According to rev-vdW-DF2, Br2 on Ir(111) bearing a (2×2) quarter layer of O at fcc sites (undissociated, 0.98 molecules/nm²) (remark: not checked against measurements; at best metastable, as a reacted form is lower in r2SCAN+rVV10) has an energy of adsorption, negative when adsorption is favorable of -1.17 eV.
According to ωB97M-V//r2SCAN+rVV10, RuCpEt(CO)2 adsorbed on β-Si3N4(0001) with 6.0 F and 6.0 NH per nm² (undissociated, 0.67 molecules/nm²) (remark: not checked against measurements) has an energy of adsorption, negative when adsorption is favorable of -0.71 eV.
At the r2SCAN+rVV10 in VASP level, Mo(NMe2)4 adsorbed on Ru(0001), with a quarter layer of O in hcp hollows (2×2) (coverage 0.99 per nm², intact) (remark: not checked against measurements; partly dissociated, with a bond stretched by over 18%) shows an energy of adsorption, negative when adsorption is favorable of -3.42 eV.
According to HSE06-D3//r2SCAN+rVV10, Zr(NEtMe)4 adsorbed on α-quartz SiO2(0001) with 9.7 geminal silanols per nm² (undissociated, 0.70 molecules/nm²) (remark: the same calculation in r2SCAN+rVV10 missed its lab check; at best metastable, as a reacted form is lower in r2SCAN+rVV10) has an energy of adsorption, negative when adsorption is favorable of -0.84 eV.
According to HSE06-D3//r2SCAN+rVV10, HCHO adsorbed on bare Si(100), with buckled dimers (p(2×2)) (coverage 0.85 per nm², intact) (remark: the same calculation in r2SCAN+rVV10 missed its lab check) has an energy of adsorption, negative when adsorption is favorable of -2.58 eV.
According to r2SCAN+rVV10, ClF3* on rutile TiO2(110) fluorinated with 5.2 on-top and 5.2 bridging F per nm² (undissociated, 0.87 molecules/nm²) (remark: not checked against measurements; depends on the slab's thickness; the surface is metastable, as it has a lower form) has an energy of adsorption, negative when adsorption is favorable of -0.32 eV.
According to ωB97M-V//r2SCAN+rVV10, H2 adsorbed on a bare Cu2O(111) slab (undissociated, 0.81 molecules/nm²) (remark: distant slab atoms move, so it may depend on the cell's size; the surface is metastable, as it has a lower form) has an energy of adsorption, negative when adsorption is favorable of -0.47 eV.
According to rev-vdW-DF2, PhSH adsorbed on bare TiN(100) (undissociated, 0.86 molecules/nm²) (remark: the same calculation in r2SCAN+rVV10 missed its lab check) has an energy of adsorption, negative when adsorption is favorable of -1.03 eV.
At the rev-vdW-DF2 level, H2* on H-precovered Rh(111), 13.9 H nm⁻² (1.01 nm² surface supercell) (remark: this method missed its lab check on clean surfaces) shows an Ead (negative = bound) of -0.19 eV.
According to HSE06-D3//r2SCAN+rVV10, CH2F2 adsorbed on hydroxylated α-Al2O3(0001) with 15.3 × 10¹⁴ bridging OH per cm² (undissociated, 0.73 molecules/nm²) (remark: not checked against measurements) has an energy of adsorption, negative when adsorption is favorable of -0.33 eV.
At the RPBE-D3//r2SCAN+rVV10 level, Ta(NtBu)(NEt2)3 adsorbed on hydroxylated monoclinic HfO2(-111), with 2.3 terminal OH, 2.3 bridging OH and 2.3 H2O per nm² (undissociated, 0.57 molecules/nm²) (remark: not checked against measurements) shows an energy of adsorption, negative when adsorption is favorable of -1.31 eV.
According to HSE06-D3//r2SCAN+rVV10, SiMe3(NMe2) adsorbed on hydroxylated wurtzite ZnO(10-10), with 3.0 terminal OH, 3.0 bridging OH and 3.0 H2O per nm² (undissociated, 0.75 molecules/nm²) (remark: not checked against measurements) has an energy of adsorption, negative when adsorption is favorable of -0.76 eV.
According to rev-vdW-DF2, HF adsorbed at the (011) face of IrSi with Si termination (axis convention b < a < c) (remark: this method missed its lab check) has an Ead (negative = bound) of -0.32 eV.
According to rev-vdW-DF2, Al/Rh-terminated RhAl(110) with adsorbed N2 (remark: this method missed its lab check) has an Ead (negative = bound) of -0.56 eV and a ΔEf [NH3(g)/H2(g) reference] of 1.13 eV.
At the optB88-vdW//rev-vdW-DF2 level, Mo(110) with adsorbed SiF3CH3 (remark: the same calculation in rev-vdW-DF2 missed its lab check) shows an Ead (negative = bound) of -0.41 eV and a formation energy relative to CH4(g), SiH4(g), HF(g) and H2(g) of -4.43 eV.
According to RPBE//rev-vdW-DF2, Al(CH3)2F adsorbed on an aluminum-terminated γ-TiAl(110) slab (remark: the same calculation in rev-vdW-DF2 missed its lab check) has an Ead (negative = bound) of -0.68 eV and a ΔE_form (ref. Al(s), CH4(g), HF(g), H2(g)) of -0.64 eV.